[r²SCAN] C at the coincidence interface of Mo(110) with β-Si3N4(0001), most stable site, one solute atom per 1.05 nm², matched at 15:2 surface cells, rotated by 19.5°, Si3N4 strained by 3.6% and 1.5% (remark: an idealized interface, with no sites tried inside the Si3N4; a lower structure may exist): V_Vor(C solute) = 9.7 Å3